Relaxed structures from a DFT study of an adlayer of cod on Ir(100)

They can include metastable forms and reference structures, such as a clean host or a free molecule. Learned potentials proposed many of the starting structures, and made any amorphous part.

A slab (C56H84Ir125), relaxed in rev-vdW-DF2 with the first 75 atoms held:
265
Lattice="13.643 0 0 0 13.643 0 0 0 27.5" pbc="T T F"
Ir 0 0 6
Ir 2.729 0 6
Ir 5.457 0 6
Ir 8.186 0 6
Ir 10.914 0 6
Ir 0 2.729 6
Ir 2.729 2.729 6
Ir 5.457 2.729 6
Ir 8.186 2.729 6
Ir 10.914 2.729 6
Ir 0 5.457 6
Ir 2.729 5.457 6
Ir 5.457 5.457 6
Ir 8.186 5.457 6
Ir 10.914 5.457 6
Ir 0 8.186 6
Ir 2.729 8.186 6
Ir 5.457 8.186 6
Ir 8.186 8.186 6
Ir 10.914 8.186 6
Ir 0 10.914 6
Ir 2.729 10.914 6
Ir 5.457 10.914 6
Ir 8.186 10.914 6
Ir 10.914 10.914 6
Ir 1.364 1.364 7.929
Ir 4.093 1.364 7.929
Ir 6.822 1.364 7.929
Ir 9.55 1.364 7.929
Ir 12.279 1.364 7.929
Ir 1.364 4.093 7.929
Ir 4.093 4.093 7.929
Ir 6.822 4.093 7.929
Ir 9.55 4.093 7.929
Ir 12.279 4.093 7.929
Ir 1.364 6.822 7.929
Ir 4.093 6.822 7.929
Ir 6.822 6.822 7.929
Ir 9.55 6.822 7.929
Ir 12.279 6.822 7.929
Ir 1.364 9.55 7.929
Ir 4.093 9.55 7.929
Ir 6.822 9.55 7.929
Ir 9.55 9.55 7.929
Ir 12.279 9.55 7.929
Ir 1.364 12.279 7.929
Ir 4.093 12.279 7.929
Ir 6.822 12.279 7.929
Ir 9.55 12.279 7.929
Ir 12.279 12.279 7.929
Ir 0 0 9.859
Ir 2.729 0 9.859
Ir 5.457 0 9.859
Ir 8.186 0 9.859
Ir 10.914 0 9.859
Ir 0 2.729 9.859
Ir 2.729 2.729 9.859
Ir 5.457 2.729 9.859
Ir 8.186 2.729 9.859
Ir 10.914 2.729 9.859
Ir 0 5.457 9.859
Ir 2.729 5.457 9.859
Ir 5.457 5.457 9.859
Ir 8.186 5.457 9.859
Ir 10.914 5.457 9.859
Ir 0 8.186 9.859
Ir 2.729 8.186 9.859
Ir 5.457 8.186 9.859
Ir 8.186 8.186 9.859
Ir 10.914 8.186 9.859
Ir 0 10.914 9.859
Ir 2.729 10.914 9.859
Ir 5.457 10.914 9.859
Ir 8.186 10.914 9.859
Ir 10.914 10.914 9.859
Ir 6.847 1.343 11.832
Ir 1.344 1.383 11.844
Ir 4.088 1.358 11.791
Ir 9.547 1.376 11.8
Ir 12.287 1.363 11.835
Ir 1.367 4.089 11.825
Ir 4.104 4.072 11.804
Ir 6.822 4.08 11.818
Ir 9.535 4.105 11.804
Ir 12.286 4.102 11.794
Ir 1.37 6.831 11.807
Ir 4.109 6.798 11.789
Ir 6.839 6.816 11.789
Ir 9.532 6.804 11.823
Ir 12.276 6.833 11.818
Ir 4.09 9.543 11.801
Ir 6.841 9.546 11.807
Ir 9.553 9.548 11.797
Ir 12.286 9.546 11.822
Ir 1.358 9.554 11.826
Ir 1.371 12.259 11.808
Ir 4.089 12.273 11.776
Ir 6.795 12.262 11.808
Ir 9.541 12.295 11.799
Ir 12.275 12.287 11.8
Ir 8.197 2.704 13.63
Ir 10.912 2.752 13.6
Ir 5.427 5.446 13.63
Ir 2.728 5.473 13.612
Ir 10.899 5.461 13.61
Ir 5.497 8.14 13.598
Ir 0.003 8.183 13.63
Ir 8.18 10.906 13.599
Ir 10.914 10.928 13.585
Ir 2.737 13.624 13.592
Ir 5.463 13.61 13.604
Ir 10.958 0.02 13.659
Ir 2.762 2.734 13.667
Ir 5.435 2.66 13.698
Ir 13.615 2.797 13.723
Ir 13.629 5.473 13.659
Ir 8.219 8.193 13.677
Ir 10.899 8.21 13.694
Ir 5.492 10.912 13.667
Ir 13.621 10.953 13.706
Ir 0.011 13.626 13.671
Ir 8.158 0.021 13.815
Ir 8.195 5.486 13.808
Ir 2.764 8.16 13.762
Ir 2.674 10.976 13.763
H 4.183 7.671 14.719
H 4.973 9.949 15.228
C 2.85 9.517 15.293
H 6.001 4.58 15.428
C 3.933 10.48 15.443
H 10.484 13.225 15.481
C 9.424 0.054 15.575
H 4.534 0.938 15.565
H 7.877 3.376 15.585
C 4.723 2.036 15.662
C 3.396 2.729 15.718
C 8.09 4.481 15.702
C 13.256 5.058 15.718
C 6.87 5.262 15.66
C 8.849 8.36 15.723
C 10.301 8.716 15.707
H 8.906 11.642 15.665
C 8.444 12.647 15.728
C 0.06 13.146 15.742
C 13.606 3.601 15.761
H 2.9 4.852 15.778
H 10.429 9.814 15.78
H 7.672 10.163 15.844
C 0.094 11.655 15.759
H 12.163 5.169 15.86
H 9.961 2.059 15.965
H 1.019 3.467 16.023
H 1.114 11.34 16.003
H 8.791 7.323 16.073
H 2.165 13.459 16.084
H 12.725 13.513 16.099
H 1.163 1.263 16.185
H 2.63 2.105 16.195
H 5.825 7.05 16.163
H 0.041 7.057 16.217
H 1.154 8.615 16.245
H 9.924 5.465 16.269
H 6.513 13.397 16.292
H 11.664 3.003 16.408
C 3.461 4.093 16.386
H 4.486 4.471 16.371
H 1.419 6.014 16.406
H 12.231 8.16 16.435
H 11.711 11.227 16.351
H 4.549 12.274 16.414
C 1.197 0.206 16.468
C 9.481 1.229 16.514
H 12.854 1.712 16.466
H 6.894 8.777 16.524
C 2.076 9.141 16.529
C 7.873 9.272 16.464
H 6.614 1.786 16.609
C 0.338 6.069 16.596
C 12.709 2.777 16.667
H 9.818 3.788 16.728
C 9.23 4.713 16.68
C 6.526 6.353 16.652
C 11.185 8.035 16.746
H 12.873 9.936 16.71
C 12.738 11.025 16.708
C 4.021 11.348 16.686
H 6.811 11.726 16.69
C 7.282 12.717 16.694
H 8.467 1.575 16.754
C 5.641 2.241 16.848
H 11 6.95 16.759
H 7.42 6.928 16.866
H 5.856 3.297 17.039
H 3.947 8.105 16.959
H 3.011 11.652 16.996
H 1.772 10.031 17.101
H 11.358 0.855 17.463
C 2.974 8.265 17.459
H 5.465 9.932 17.462
H 2.527 7.271 17.578
H 1.782 4.093 17.663
H 9.182 10.424 17.728
C 10.31 0.964 17.784
C 2.871 4.163 17.786
H 4.866 0.531 17.93
H 4.827 5.783 17.88
C 8.312 9.759 17.857
C 4.761 10.673 17.882
C 1.185 0.156 18.019
C 5.901 5.951 18.014
C 5.133 1.587 18.143
C 8.847 5.147 18.109
C 0.093 6.047 18.143
H 8.599 6.211 18.11
H 11.004 9.713 18.078
H 12.551 12.641 18.117
H 7.536 0.612 18.186
C 12.94 3.048 18.184
H 3.017 5.185 18.188
C 11.049 8.621 18.182
C 12.851 11.584 18.15
C 7.582 13.162 18.152
H 7.501 10.382 18.263
H 0.201 0.525 18.355
H 1.921 0.896 18.365
H 10.297 1.889 18.394
H 0.371 3.197 18.371
H 5.381 11.439 18.368
H 0.204 7.085 18.499
H 0.905 5.486 18.626
H 12.665 2.143 18.747
C 12.129 4.189 18.704
H 9.757 5.073 18.717
C 12.439 5.49 18.652
H 5.954 6.856 18.652
H 11.977 8.402 18.735
C 1.464 12.479 18.675
C 10.013 13.434 18.673
H 5.994 1.516 18.829
C 7.749 4.386 18.779
C 6.469 4.775 18.767
C 8.636 8.682 18.839
C 3.192 8.911 18.796
H 12.119 11.071 18.791
C 0.571 11.483 18.752
H 6.743 12.817 18.778
C 8.866 12.763 18.811
C 3.196 3.192 18.876
C 4.043 2.164 18.993
H 11.708 6.201 19.039
C 9.866 8.17 18.983
C 3.948 10.003 18.963
H 11.162 3.908 19.133
H 2.452 12.34 19.126
H 8.019 3.481 19.337
H 5.739 4.192 19.335
H 0.847 10.548 19.251
H 10.858 13.115 19.29
H 7.816 8.289 19.45
H 8.843 11.925 19.513
H 2.547 3.351 19.749
H 10.02 7.373 19.716
H 2.663 8.493 19.66
H 3.964 1.618 19.943
H 4.019 10.438 19.965

A slab (C56H84Ir125), relaxed in rev-vdW-DF2 with the first 75 atoms held:
265
Lattice="13.643 0 0 0 13.643 0 0 0 27.5" pbc="T T F"
Ir 0 0 6
Ir 2.729 0 6
Ir 5.457 0 6
Ir 8.186 0 6
Ir 10.914 0 6
Ir 0 2.729 6
Ir 2.729 2.729 6
Ir 5.457 2.729 6
Ir 8.186 2.729 6
Ir 10.914 2.729 6
Ir 0 5.457 6
Ir 2.729 5.457 6
Ir 5.457 5.457 6
Ir 8.186 5.457 6
Ir 10.914 5.457 6
Ir 0 8.186 6
Ir 2.729 8.186 6
Ir 5.457 8.186 6
Ir 8.186 8.186 6
Ir 10.914 8.186 6
Ir 0 10.914 6
Ir 2.729 10.914 6
Ir 5.457 10.914 6
Ir 8.186 10.914 6
Ir 10.914 10.914 6
Ir 1.364 1.364 7.929
Ir 4.093 1.364 7.929
Ir 6.822 1.364 7.929
Ir 9.55 1.364 7.929
Ir 12.279 1.364 7.929
Ir 1.364 4.093 7.929
Ir 4.093 4.093 7.929
Ir 6.822 4.093 7.929
Ir 9.55 4.093 7.929
Ir 12.279 4.093 7.929
Ir 1.364 6.822 7.929
Ir 4.093 6.822 7.929
Ir 6.822 6.822 7.929
Ir 9.55 6.822 7.929
Ir 12.279 6.822 7.929
Ir 1.364 9.55 7.929
Ir 4.093 9.55 7.929
Ir 6.822 9.55 7.929
Ir 9.55 9.55 7.929
Ir 12.279 9.55 7.929
Ir 1.364 12.279 7.929
Ir 4.093 12.279 7.929
Ir 6.822 12.279 7.929
Ir 9.55 12.279 7.929
Ir 12.279 12.279 7.929
Ir 0 0 9.859
Ir 2.729 0 9.859
Ir 5.457 0 9.859
Ir 8.186 0 9.859
Ir 10.914 0 9.859
Ir 0 2.729 9.859
Ir 2.729 2.729 9.859
Ir 5.457 2.729 9.859
Ir 8.186 2.729 9.859
Ir 10.914 2.729 9.859
Ir 0 5.457 9.859
Ir 2.729 5.457 9.859
Ir 5.457 5.457 9.859
Ir 8.186 5.457 9.859
Ir 10.914 5.457 9.859
Ir 0 8.186 9.859
Ir 2.729 8.186 9.859
Ir 5.457 8.186 9.859
Ir 8.186 8.186 9.859
Ir 10.914 8.186 9.859
Ir 0 10.914 9.859
Ir 2.729 10.914 9.859
Ir 5.457 10.914 9.859
Ir 8.186 10.914 9.859
Ir 10.914 10.914 9.859
Ir 6.849 1.346 11.836
Ir 1.34 1.388 11.844
Ir 4.09 1.359 11.789
Ir 9.548 1.375 11.803
Ir 12.287 1.36 11.837
Ir 1.363 4.094 11.828
Ir 4.101 4.079 11.81
Ir 6.82 4.078 11.819
Ir 9.534 4.102 11.804
Ir 12.287 4.103 11.794
Ir 1.365 6.836 11.823
Ir 4.096 6.808 11.804
Ir 6.829 6.821 11.785
Ir 9.531 6.803 11.82
Ir 12.282 6.835 11.821
Ir 4.098 9.535 11.793
Ir 6.847 9.547 11.802
Ir 9.558 9.547 11.803
Ir 12.291 9.545 11.822
Ir 1.369 9.558 11.836
Ir 1.363 12.273 11.801
Ir 4.085 12.268 11.783
Ir 6.802 12.264 11.808
Ir 9.545 12.292 11.804
Ir 12.281 12.284 11.802
Ir 8.199 2.693 13.645
Ir 10.912 2.749 13.599
Ir 2.731 5.482 13.623
Ir 5.424 5.465 13.631
Ir 10.902 5.462 13.603
Ir 5.488 8.143 13.581
Ir 0.006 8.195 13.645
Ir 8.191 10.898 13.605
Ir 10.932 10.923 13.589
Ir 2.733 13.634 13.588
Ir 5.464 13.609 13.603
Ir 10.957 0.017 13.66
Ir 2.756 2.738 13.666
Ir 5.428 2.663 13.693
Ir 13.61 2.8 13.73
Ir 13.626 5.473 13.669
Ir 2.765 8.219 13.713
Ir 8.212 8.182 13.671
Ir 10.898 8.205 13.699
Ir 0.013 10.946 13.707
Ir 2.771 10.924 13.679
Ir 5.498 10.903 13.661
Ir 0.01 13.619 13.672
Ir 8.155 0.018 13.822
Ir 8.176 5.487 13.775
H 5.086 10.238 15.303
H 6.069 4.398 15.44
C 3.894 10.426 15.43
H 4.505 0.909 15.519
H 7.992 3.291 15.524
H 10.451 13.167 15.48
C 9.398 0.001 15.591
C 4.707 2.004 15.64
C 8.159 4.426 15.618
C 3.377 9.014 15.642
H 8.87 11.587 15.64
C 3.385 2.706 15.712
C 6.885 5.113 15.692
C 13.271 5.058 15.735
C 8.802 8.286 15.726
C 10.255 8.653 15.717
C 8.408 12.596 15.717
C 0.046 13.092 15.738
C 13.599 3.595 15.776
H 2.898 4.828 15.788
H 10.368 9.753 15.792
H 7.598 10.074 15.832
C 0.181 11.601 15.761
H 12.183 5.184 15.882
H 4.216 8.324 15.862
H 9.955 1.992 16.008
H 1.008 3.442 16.042
H 9.979 5.492 16.049
H 1.221 11.333 15.983
H 1.027 1.294 16.146
H 8.729 7.249 16.072
H 12.679 13.387 16.074
H 2.615 2.088 16.192
H 0.057 7.055 16.234
H 2.112 13.566 16.158
H 11.85 10.966 16.349
H 4.519 12.267 16.272
H 6.481 13.334 16.311
H 11.644 3.044 16.437
C 3.468 4.068 16.384
H 4.493 4.447 16.353
H 1.444 6.02 16.413
H 5.605 6.66 16.408
H 12.198 8.129 16.428
H 1.433 8.396 16.392
C 1.105 0.254 16.479
C 9.473 1.16 16.549
H 12.787 1.719 16.474
H 9.986 3.81 16.506
C 9.355 4.707 16.512
C 7.824 9.199 16.465
H 6.588 1.707 16.6
C 0.362 6.066 16.609
H 6.848 8.698 16.575
C 3.837 11.454 16.562
H 2.841 11.913 16.584
C 12.684 2.788 16.683
H 13.141 9.814 16.736
C 12.889 10.883 16.718
H 6.77 11.656 16.679
C 7.25 12.645 16.693
H 8.468 1.512 16.814
C 5.615 2.162 16.84
C 6.489 6.105 16.766
H 10.992 6.899 16.772
C 11.158 7.986 16.75
C 2.332 8.91 16.757
H 7.271 6.85 16.893
H 5.835 3.21 17.062
H 1.99 9.91 17.056
H 11.362 0.733 17.454
H 9.213 10.339 17.649
H 1.806 4.063 17.685
H 2.905 7.074 17.713
H 4.703 0.463 17.831
C 10.322 0.864 17.797
C 2.897 4.136 17.793
C 8.319 9.719 17.823
C 0.999 0.261 18.025
C 9.056 5.106 17.961
H 8.627 6.111 17.993
C 2.888 8.147 17.969
C 4.12 11.01 18.034
C 5.066 1.476 18.102
H 11.003 9.665 18.083
H 12.499 12.487 18.091
H 7.508 0.512 18.214
C 12.939 3.044 18.2
H 3.045 5.16 18.186
H 5.052 5.315 18.211
C 6.124 5.54 18.183
C 0.138 6.046 18.16
C 11.032 8.572 18.185
H 7.555 10.399 18.221
C 12.922 11.474 18.15
C 7.562 13.062 18.16
H 13.601 0.512 18.281
H 1.621 1.091 18.392
H 10.346 1.78 18.418
H 0.375 3.164 18.371
C 4.272 8.525 18.416
C 4.837 9.737 18.373
H 10.021 5.192 18.467
H 0.245 7.086 18.505
H 3.147 10.951 18.534
H 4.651 11.846 18.521
H 0.965 5.499 18.633
C 8.168 4.156 18.688
C 12.502 5.49 18.711
H 11.958 8.339 18.735
H 5.861 9.823 18.739
C 1.387 12.65 18.743
C 10.007 13.33 18.675
H 5.919 1.287 18.772
H 12.65 2.143 18.76
C 12.172 4.194 18.762
C 6.853 4.363 18.778
H 4.873 7.706 18.813
H 2.183 8.23 18.82
C 8.621 8.66 18.83
H 12.244 10.892 18.791
C 0.623 11.551 18.797
H 6.73 12.691 18.781
C 8.856 12.665 18.807
C 3.235 3.174 18.888
H 6.257 6.389 18.879
C 4.042 2.112 18.991
C 9.843 8.136 18.987
H 8.614 3.27 19.156
H 11.227 3.925 19.244
H 11.806 6.205 19.153
H 0.976 10.669 19.347
H 2.35 12.663 19.26
H 10.847 12.996 19.292
H 6.232 3.668 19.351
H 7.79 8.286 19.441
H 8.836 11.824 19.506
H 9.987 7.344 19.729
H 2.628 3.374 19.782
H 3.973 1.583 19.952

A slab (C64H96Ir125), relaxed in rev-vdW-DF2 with the first 75 atoms held:
285
Lattice="13.643 0 0 0 13.643 0 0 0 27.5" pbc="T T F"
Ir 0 0 6
Ir 2.729 0 6
Ir 5.457 0 6
Ir 8.186 0 6
Ir 10.914 0 6
Ir 0 2.729 6
Ir 2.729 2.729 6
Ir 5.457 2.729 6
Ir 8.186 2.729 6
Ir 10.914 2.729 6
Ir 0 5.457 6
Ir 2.729 5.457 6
Ir 5.457 5.457 6
Ir 8.186 5.457 6
Ir 10.914 5.457 6
Ir 0 8.186 6
Ir 2.729 8.186 6
Ir 5.457 8.186 6
Ir 8.186 8.186 6
Ir 10.914 8.186 6
Ir 0 10.914 6
Ir 2.729 10.914 6
Ir 5.457 10.914 6
Ir 8.186 10.914 6
Ir 10.914 10.914 6
Ir 1.364 1.364 7.929
Ir 4.093 1.364 7.929
Ir 6.822 1.364 7.929
Ir 9.55 1.364 7.929
Ir 12.279 1.364 7.929
Ir 1.364 4.093 7.929
Ir 4.093 4.093 7.929
Ir 6.822 4.093 7.929
Ir 9.55 4.093 7.929
Ir 12.279 4.093 7.929
Ir 1.364 6.822 7.929
Ir 4.093 6.822 7.929
Ir 6.822 6.822 7.929
Ir 9.55 6.822 7.929
Ir 12.279 6.822 7.929
Ir 1.364 9.55 7.929
Ir 4.093 9.55 7.929
Ir 6.822 9.55 7.929
Ir 9.55 9.55 7.929
Ir 12.279 9.55 7.929
Ir 1.364 12.279 7.929
Ir 4.093 12.279 7.929
Ir 6.822 12.279 7.929
Ir 9.55 12.279 7.929
Ir 12.279 12.279 7.929
Ir 0 0 9.859
Ir 2.729 0 9.859
Ir 5.457 0 9.859
Ir 8.186 0 9.859
Ir 10.914 0 9.859
Ir 0 2.729 9.859
Ir 2.729 2.729 9.859
Ir 5.457 2.729 9.859
Ir 8.186 2.729 9.859
Ir 10.914 2.729 9.859
Ir 0 5.457 9.859
Ir 2.729 5.457 9.859
Ir 5.457 5.457 9.859
Ir 8.186 5.457 9.859
Ir 10.914 5.457 9.859
Ir 0 8.186 9.859
Ir 2.729 8.186 9.859
Ir 5.457 8.186 9.859
Ir 8.186 8.186 9.859
Ir 10.914 8.186 9.859
Ir 0 10.914 9.859
Ir 2.729 10.914 9.859
Ir 5.457 10.914 9.859
Ir 8.186 10.914 9.859
Ir 10.914 10.914 9.859
Ir 4.12 1.349 11.808
Ir 1.365 1.378 11.809
Ir 6.832 1.366 11.837
Ir 9.536 1.388 11.8
Ir 12.291 1.384 11.799
Ir 1.378 4.12 11.823
Ir 4.08 4.062 11.81
Ir 6.806 4.098 11.818
Ir 9.525 4.086 11.792
Ir 12.283 4.106 11.787
Ir 4.071 6.827 11.83
Ir 6.816 6.811 11.82
Ir 9.542 6.826 11.802
Ir 12.296 6.854 11.85
Ir 1.35 9.545 11.796
Ir 4.089 9.526 11.813
Ir 6.797 9.52 11.811
Ir 9.564 9.547 11.801
Ir 12.253 9.537 11.844
Ir 1.373 12.295 11.784
Ir 4.083 12.309 11.807
Ir 6.812 12.28 11.786
Ir 9.553 12.282 11.776
Ir 12.296 12.301 11.801
Ir 1.347 6.837 11.85
Ir 10.908 0.003 13.629
Ir 5.454 2.716 13.62
Ir 10.899 2.736 13.583
Ir 8.192 5.469 13.617
Ir 10.893 5.458 13.575
Ir 2.729 10.95 13.578
Ir 5.431 10.9 13.641
Ir 8.185 10.917 13.558
Ir 13.632 10.943 13.581
Ir 8.194 13.641 13.587
Ir 2.745 2.766 13.659
Ir 13.603 2.765 13.675
Ir 2.682 5.442 13.672
Ir 13.614 5.418 13.71
Ir 5.46 8.213 13.661
Ir 8.207 8.212 13.677
Ir 10.881 8.162 13.719
Ir 2.665 8.271 13.725
Ir 10.887 10.97 13.682
Ir 5.514 13.575 13.734
Ir 13.6 13.64 13.651
Ir 5.496 5.36 13.792
Ir 0.012 8.237 13.756
Ir 2.839 13.603 13.79
Ir 8.198 2.706 13.874
H 0.484 0.71 15.202
H 1.966 2.248 15.314
H 3.194 6.261 15.3
C 1.532 0.15 15.405
H 5.06 7.618 15.433
C 2.506 1.23 15.521
C 4.138 5.619 15.51
C 5.303 6.49 15.547
H 9.147 13.146 15.531
H 11.857 3.011 15.566
H 0.291 10.157 15.612
C 10.259 13.12 15.586
C 12.953 3.19 15.687
C 13.216 4.66 15.724
C 8.791 8.313 15.731
C 2.061 8.987 15.738
C 0.582 9.087 15.722
H 2.514 9.998 15.75
C 5.604 11.196 15.712
C 10.68 11.701 15.729
C 8.548 3.771 15.816
C 10.277 8.235 15.781
H 6.613 10.803 15.794
H 12.778 11.836 15.847
C 5.694 12.678 15.759
H 7.871 4.635 15.879
H 12.276 5.216 15.854
H 1.264 11.764 15.877
C 7.904 2.505 15.989
H 8.233 10.348 15.959
H 5.941 3.176 16.095
H 10.486 4.681 16.133
H 8.428 7.34 16.061
H 10.724 9.186 16.093
H 9.865 11.082 16.116
H 7.377 0.336 16.159
H 10.47 1.474 16.179
H 4.769 13.085 16.161
H 8.589 1.734 16.344
H 4.207 2.158 16.252
H 3.096 3.966 16.271
H 7.69 12.284 16.344
H 1.059 6.005 16.442
H 7.256 6.561 16.387
C 1.306 12.717 16.426
H 9.947 6.298 16.545
H 11.654 6.702 16.489
H 2.286 7.075 16.536
H 4.837 9.399 16.476
C 8.146 9.41 16.542
H 12.107 10.364 16.517
C 11.965 11.448 16.479
C 6.941 13.061 16.549
C 10.709 0.491 16.605
H 13.317 1.284 16.58
C 9.803 3.973 16.614
C 3.893 4.625 16.633
H 3.736 8.017 16.56
H 12.433 8.403 16.559
H 7.073 9.191 16.63
H 11.795 0.482 16.662
C 3.492 1.437 16.652
H 6.099 1.532 16.664
C 6.585 2.507 16.689
H 10.341 3.028 16.702
C 6.249 6.284 16.692
C 10.663 7.1 16.724
C 4.782 10.46 16.743
H 3.729 10.749 16.714
H 4.763 3.989 16.765
H 1.368 4.34 16.839
C 0.573 5.085 16.775
C 2.671 8.07 16.769
H 0.309 12.884 16.838
H 4.082 0.548 16.858
C 13.441 2.335 16.85
H 6.293 5.211 16.882
C 13.468 8.463 16.878
H 0.87 2.468 17
H 0.157 7.427 16.953
H 3.291 12.677 17.266
C 2.26 12.56 17.594
H 8.963 0.634 17.817
H 5.035 7.704 17.788
H 9.831 9.9 17.799
H 2.359 2.837 17.89
H 3.039 6.159 17.891
C 8.757 9.702 17.933
H 2.177 11.516 17.901
C 12.184 12.013 17.91
H 12.486 13.064 17.866
C 10.023 0.422 17.984
C 3.005 1.957 18.012
C 3.486 5.181 18.031
H 8.641 5.211 17.981
H 12.467 5.22 18.035
C 5.877 7.032 17.994
H 11.812 3.126 18.08
H 6.622 4.134 18.12
C 9.433 4.445 18.05
C 6.828 13.178 18.11
C 12.719 2.518 18.227
C 6.668 3.041 18.152
C 13.557 5.311 18.175
C 10.668 7.481 18.234
C 5.301 10.607 18.207
H 6.398 10.555 18.198
H 6.712 7.677 18.27
C 2.517 8.206 18.326
H 11.141 8.464 18.31
C 13.404 9.07 18.333
H 8.339 10.651 18.299
H 13.062 11.508 18.313
H 7.241 0.504 18.401
H 2.669 4.56 18.413
H 12.489 9.663 18.407
H 3.895 2.363 18.527
H 10.31 4.951 18.477
H 0.086 6.345 18.496
H 7.512 12.429 18.536
H 10.356 1.296 18.565
H 12.38 1.53 18.563
H 1.766 7.466 18.647
H 5.75 2.732 18.676
H 11.342 6.785 18.754
H 3.458 7.87 18.784
H 4.955 9.731 18.778
C 5.513 13.024 18.805
C 1.968 13.408 18.792
C 4.866 11.859 18.901
C 11.043 11.926 18.865
C 10.096 12.867 18.881
C 2.315 1.042 18.967
C 7.845 2.714 19.026
C 9.021 3.355 19
C 9.396 7.573 19.028
H 13.219 8.205 18.997
C 8.574 8.627 18.951
C 2.132 9.491 18.956
C 0.856 9.864 18.969
C 4.505 5.285 19.134
C 5.54 6.133 19.146
H 5.092 0.258 19.31
C 13.541 3.124 19.326
C 0.311 4.395 19.291
H 2.886 10.072 19.488
H 0.567 10.752 19.538
H 3.942 11.831 19.482
H 7.729 8.709 19.643
H 10.993 11.089 19.571
H 9.303 12.805 19.634
H 1.43 12.918 19.614
H 9.78 3.053 19.73
H 7.711 1.938 19.787
H 9.199 6.792 19.769
H 2.067 1.512 19.924
H 4.354 4.633 20.002
H 6.209 6.144 20.014
H 0.913 4.801 20.112
H 0.154 2.49 20.177
